We ran r2SCAN with HSE06's shift on melt-quenched amorphous hafnium silicon lanthanum oxynitride (Hf$_{0.44}$Si$_{0.31}$La$_{0.25}$O$_{1.295}$N$_{0.387}$) (remark: a learned potential made the glass) and found that its computed E$_g$ (Tauc) is 4.22 eV and its index of refraction at 633 nm is 2.062. When melt-quenched amorphous Se$_{0.48}$As$_{0.39}$Ge$_{0.13}$ is calculated with r2SCAN with HSE06's shift (remark: a learned potential made the glass; this method failed a lab check: Tauc gap, between like materials), the computed E$_g$ (Tauc) is 1.40 eV. When melt-quenched amorphous yttrium aluminum silicon oxynitride (Y$_{0.37}$Al$_{0.35}$Si$_{0.28}$O$_{1.406}$N$_{0.156}$) is calculated with r2SCAN with HSE06's shift (remark: a learned potential made the glass), the computed E$_g$ (Tauc) is 5.54 eV and the index of refraction at 633 nm is 1.794. When melt-quenched amorphous germanium tellurium oxide (Ge/(Ge+Te) = 0.12) is calculated with r2SCAN with HSE06's shift (remark: a learned potential made the glass), the computed E$_g$ (Tauc) is 3.69 eV and the index of refraction at 633 nm is 2.145.